Calculated properties

211 MAX phase AlV2C was studied in r²SCAN + Boltzmann transport (remark: this method missed its lab check), where its phonon-limited electrical resistivity along a at 673 K equals 36.2 μΩ·cm, its electron-phonon resistivity at 673 K along [001] equals 152 μΩ·cm and its direction-averaged phonon-limited resistivity at 673 K equals 48.5 μΩ·cm.